Calculated properties

We ran DFT-PBEsol on the Fe-Co compound Fe$_{2}$Co (No. 139) (at 16 gigapascals) and found that its magnetic moment per atom is 2.23 μB/atom.
We ran DFT-r2SCAN on Nb2MoO8 (Cmm2) and found that its m$_{e}$* is 1.53 m_e.
We ran DFT-PBEsol on the Ti-Zr-Zn compound TiZr$_{4}$Zn$_{3}$ (No. 123) and found that its mean atomic volume is 18.3 A^3/atom.
When lithium hexafluoroarsenate(V) (LiAsF$_{6}$) (No. 225) is calculated with DFT-r2SCAN, the calculated E$_{g}$ is 6.43 eV.
When 1T-vanadium(IV) sulfide (No. 164) is calculated with DFT (LDA), the min. optical phonon freq. at Γ (imag. as negative) is 264.2 cm⁻¹.
We ran DFT (LDA) on the Sc-Zn-Al compound Sc$_{2}$Zn$_{3}$Al (No. 8) and found that its calculated E$_{g}$ is 0.00 eV.
We ran optB88-vdW on ZnCdBr$_{4}$ (zinc cadmium bromide) (No. 17) and found that its mean atomic volume is 31.4 A^3/atom.
When Ti6Ga2As (P-62m) is calculated with PET-OMAD-S (machine-learned potential), the elastic stiffness constant C$_{44}$ is 72.75 GPa, the Hill-averaged Poisson ratio is 0.330, the longitudinal wave velocity of the polycrystalline aggregate is 5.621 km s⁻¹, the polycrystalline transverse sound velocity is 2.835 km s⁻¹ and the elastic Debye temperature θ$_{D}$ is 375.8 K.
When Rb5LiO6 (Imm2) is calculated with DFT-PBEsol, the E$_{f}$ is -1.12 eV per atom.
When KNa$_{2}$Cu$_{3}$P$_{2}$ (potassium sodium copper phosphide) (No. 166) is calculated with r²SCAN+rVV10, the m$_{e}$* is 0.19 m_e.
We ran DFT-PBEsol on CaMgPd2Si2 (P-3m1) (on the lattice of CaMgPd2Ga2) and found that its bulk resistivity at room temperature is 19.6 μΩ-cm.
When CsYHgBr$_{6}$ (cesium yttrium mercury bromide) (No. 149) (at 3 gigapascals) is calculated with DFT-PBEsol (remark: without LO-TO splitting), the highest Γ-point phonon frequency is 216 cm⁻¹.
We ran PET-OMat-S+D3(BJ) (machine-learned potential) on Cs2TaSBr5 (I4mm) and found that its B$_{0}$ is 13 GPa.
When Ta$_{4}$ZnC$_{2}$P (No. 187) is calculated with DFT-r2SCAN, the ρ is 12.62 g/cm³, the mean distance to the closest neighbouring atom is 2.310 Å, the a is 3.212 Å, the cell length c is 12.43 Å and the ⟨d⟩ from the Zn site to its 12 NNs is 3.023 Å.
We ran DD-RSH-CAM on CsNa$_{2}$LaCl$_{6}$ (cesium sodium lanthanum chloride) (No. 146) and found that its calculated E$_{g}$ is 8.70 eV.
When Mg$_{3}$AlB$_{8}$ (magnesium aluminum boride) (No. 191) is calculated with DFT-r2SCAN, the D(E) averaged from about 0.4 eV below to about 0.4 eV above E$_{F}$ is 0.181 states/eV per atom.